Computed values

antipolar Pbca-Hf0.5Zr0.5O2 with 12.5% of the host cations replaced by gadolinium and 3.12% of the oxygen sites left vacant to compensate, clamped to the polar phase's (111) plane at +2% biaxial strain, in its own lowest orientation, one quasi-random Hf14Zr14Gd4O62 cell by r²SCAN+rVV10 => effective coordination number of O 3.3, mean bond length of O 2.157 Å
t-phase Hf0.25Zr0.75O2 (P42/nmc) with 12.5% Ga (cation-site basis) and 3.12% compensating O vacancies (O-site basis), stress-free, one quasi-random Zr21Hf7Ga4O62 cell by r²SCAN+rVV10 (remark: the tetragonal cell is distorted, and is tetragonal only on average) => effective coordination number of O 3.2, mean bond length of O 2.107 Å